Computed values

crystal, symmetry, functional, result
CN3Zr4, R-3m, DFT (r2SCAN), surface energy of the lowest termination of the easiest face 1.62 J/m²; work function of the lowest termination of the easiest face 2.38 eV
YNiGa4, Cmcm, DFT (r2SCAN), bulk modulus 98 GPa
In2Li2Sc, R-3m, DFT (r2SCAN), formation energy -0.30 eV/atom
Ag3S4Sb, Pmn2_1, hybrid DFT (HSE06), calculated least direct gap 1.33 eV; calculated band gap with spin-orbit coupling 1.32 eV; density 4.83 g/cm³; energy above competing phases -10 meV/atom